First-principles data

Pt$_{6}$Ni$_{5}$Si (Cmmm)
functional: EV93
mean density of states in a window of roughly ±0.4 eV centred on E$_{F}$: 1.191 states/eV per atom
spin polarization P close to the Fermi level: -46.76 %
highest spin magnetic moment among all atomic sites: 0.789 μ_B

NbMo$_{2}$O$_{6}$ (P4$_{2}$/mnm)
functional: DFT-PBEsol
mean density of states in a window of roughly ±0.4 eV centred on E$_{F}$: 0.406 states/eV per atom

In$_{3}$Al$_{2}$B$_{2}$N$_{7}$ (I4mm), at 9 GPa
functional: v2-sregTM
mean density of states in a window of roughly ±0.4 eV centred on E$_{F}$: 0.093 states/eV per atom

MoAg$_{7}$ (I4/mmm)
functional: DFT (r2SCAN)
remark: not the ground state
mean density of states in a window of roughly ±0.4 eV centred on E$_{F}$: 0.357 states/eV per atom
shear modulus (VRH average): 30.76 GPa
E$_{Hill}$: 83.70 GPa
maximum zone-centre phonon frequency ω$_{max}$ of the modelled cell: 182.2 cm^-1
highest spin magnetic moment among all atomic sites: 3.214 μ_B
Poisson's ratio ν$_{H}$ in the Hill approximation: 0.360